Simulation summary

## AcKO6Sn2 (I-42m, #121), gap: HSE06, wavelength: 589, thickness: 500
r²SCAN+rVV10 with independent particles and HSE06's gap, at long wavelengths results
long-wavelength refractive index (IPA): 1.96
long-wavelength birefringence in the independent-particle approximation: 0.011

## EuSiH2 (Pnma)
r²SCAN results
volume: 14 Å³/atom

## B2Mn3O6 (Pnnm, #58)
r²SCAN results
volumetric mass density: 4.12 g/cm3
E_hull (compound itself excluded from the hull): -1 meV per atom
cohesive energy per atom: 5.81 eV per atom
experimental value: density 4.09 g/cm³ (jimboite, calculated from X-ray cell)

## B2Os2Th (Fddd, #70)
r²SCAN results
bulk modulus: 223 GPa

## AuLuSc (Pnma, #62)
r²SCAN results
volume: 23 Å³/atom

## CoNi2Se3 (P63/mmc, #194)
r²SCAN results
volumetric mass density: 6.96 g/cm3
cohesive energy per atom: 3.90 eV per atom

## PdPt2I6 (P-1)
r²SCAN+rVV10 results
volumetric mass density: 7.20 g/cm3
cohesive energy per atom: 2.99 eV per atom

## H6Mg2V (P42/mnm, #136)
r²SCAN results
volume: 10 Å³/atom

## FePd3 (Pmmn, #59)
r²SCAN results
theoretical band-gap energy: 0.0 eV
experimental value: FePd3 (Pm-3m): band gap 0 eV (a metal, no gap)

## BaCrTeSe (P21/m)
GGA-PBE results
volume: 32 Å³/atom

## MnO6Si2Sr (Imm2, #44)
r²SCAN+U results
volumetric mass density: 5.28 g/cm3
E_hull (compound itself excluded from the hull): 300 meV per atom

## Li3O5Ti2 (C2/m, #12), no spin
r²SCAN results
volumetric mass density: 3.75 g/cm3
cohesive energy per atom: 5.69 eV per atom
DOS(E_F): 0.446 per eV per atom